Simulation summary

Compound, System, Functional, Remark, Result
"Si(001)-(2×1):H surface, apart from the reacting sites", "reaction SiH2Cl2(g) → SiH2Cl* + Cl* (dissociative adsorption) at neighbouring atoms of two dimers in one row (bare Si and bare Si), cell cross-section 2.36 nm² parallel to the surface", rev-vdW-DF2//r²SCAN+rVV10, r2SCAN+rVV10 missed its lab check on barriers, "transition-state energy relative to the adsorbed state 0.14 eV; apparent activation energy (TS relative to the separated reactants) -0.25 eV; reverse activation energy 2.30 eV; overall barrier height, largest energy difference between any state and a later, higher one 0.14 eV"
(101)-oriented α-cristobalite SiO2 with 4.9 single surface silanol groups per square nanometer, "etch step (*O)3SiF + NH3(g) → (*O)2SiF(NH2) + *OH (NH3 breaking the Si-O back bond), computational cell spanning 1.63 nm² in the surface plane", HSE06-D3(BJ)//r²SCAN+rVV10 with a CCSD(T) cluster correction, r2SCAN+rVV10 missed its lab check on barriers; a higher saddle may lie on the way, intrinsic activation barrier (referenced to the adsorbed reactants) 2.00 eV; E(TS) − E(separated reactants) 1.22 eV; reverse activation energy 0.79 eV
W(110) with 8.0 O per nm² on its terrace, "etch step *WO + *O → WO2(g) (the W is an adatom, and takes O from the terrace), 1.13 nm² cell", r²SCAN+rVV10, not checked against measurements, "barrier height 0.36 eV; transition-state energy relative to the adsorbed products 0.27 eV; overall activation energy with desorption included, taken as the largest climb from any state to a later one 5.69 eV"